Simulation summary

* triclinic LaYCrO6 (P-1, triclinic): DFT-r2SCAN net magnetic moment μ 0.00 μB per atom
* monoclinic BiScSe3 (P21/m, monoclinic): r²SCAN+rVV10 computed energy band gap 1.25 eV